r2SCAN meta-GGA run on Cu (Fm-3m), interstitial C paired with Ni substituting for Cu, supercell of 108 sites, pair distance 3.13 Å, 3 shared host neighbours, C with 6 neighbouring Cu finished: magnetic moment on the Ni atom = 0.00 μB, magnetic moment on the C atom = 0.00 μB